Calculated properties

Crystal & Case & Method & Remark & O 1s XPS binding energy shift vs. the mean over O atoms in the defect-free film [eV] \\
\hline
a-InGaZnO4 (cooling rate 3 K/ps) & O atom (neighbours Ga at 1.85 Å (which has 4 O), Ga at 1.90 Å (4 O), In at 2.08 Å (5 O); 2.53 Å from the defect) at an O vacancy holding one H (charge +1; as H on metal; the missing O was bonded to 1 In and 2 Ga; nearest metals Ga at 1.5 Å, Ga at 2.0 Å, In at 2.5 Å, In at 3.2 Å and Ga at 3.6 Å) & r2SCAN ΔSCF & not checked against measurements; a learned potential made the glass; includes a lasting rearrangement of the glass; without the cell's charged background, about 0.2 eV higher per unit of positive charge & 0.89 \\